| formula | space group | system | method | result |
|---|---|---|---|---|
| Ti3Zn2Ga(100) surface | Cmmm | 5.9 Å thick layer | r2SCAN+SOC | theoretical band gap 0.0 eV |
| Zr2AgIn | I4/mmm | neutral Zr-on-In antisite defect (Zr_In), 32-atom supercell, referenced to the pure elements | PET-OMat-S (machine-learned potential) | formation energy 1.1 eV |
| Sc2SiSe | Cmcm | (001) surface, 5.6 Å film | HSE06 | work function 3.4 eV |
| LiNbO3-type MgTiO3 | R3c | (11-20) surface, 7.6 Å film | HSE06 | surface energy 1.4 J/m² |